First-principles data

Compound & Theory & CBO (β-AlGaO3 relative to β-Ga0.5Al1.5O3) [eV] & Calculated band gap E$_{g}$ of β-Ga0.5Al1.5O3 [eV] & Calculated band gap E$_{g}$ of β-AlGaO$_{3}$ [eV] \\
\hline
β-Ga$_{0.5}$Al$_{1.5}$O$_{3}$–β-AlGaO$_{3}$ heterointerface, (001) orientation, at the in-plane lattice constant of β-AlGaO$_{3}$ & a dielectric-dependent hybrid with spin–orbit coupling & -0.380 & 6.909 & 6.349 \\